When MoCl6 (space group P-31m) (at 0.5 GPa) is calculated with DFT-LDA (remark: without LO-TO splitting), the top zone-centre optical mode is 402 1/cm.
We ran Stillinger-Weber (force field) on ordered Cd0.2Zn0.8S0.4Te0.6 (space group R3m) (remark: without LO-TO splitting) and found that its top zone-centre optical mode is 417 1/cm.
When VAu (space group Pmma) is calculated with PET-MAD-S 1.6 (machine-learned potential) (remark: without LO-TO splitting), the top zone-centre optical mode is 261 1/cm.
We ran r2SCAN meta-GGA on ZrAl2CaO6 (space group R3) (remark: without LO-TO splitting) and found that its top zone-centre optical mode is 758 1/cm.
When ordered MoAs0.5P0.5 (space group Pmn21) is calculated with GGA-PBEsol (remark: without LO-TO splitting), the top zone-centre optical mode is 398 1/cm.
We ran GGA-PBEsol on AlBP2 (space group R3m) (remark: without LO-TO splitting) and found that its top zone-centre optical mode is 707 1/cm.
We ran r2SCAN meta-GGA on Zr4CoPd (space group P4/mmm) (remark: doubtful; without LO-TO splitting) and found that its top zone-centre optical mode is 225 1/cm.
When Fe5V3 (space group R32) (on the lattice of Mn3Fe5) is calculated with PET-OMat-S (machine-learned potential) (remark: without LO-TO splitting), the top zone-centre optical mode is 340 1/cm.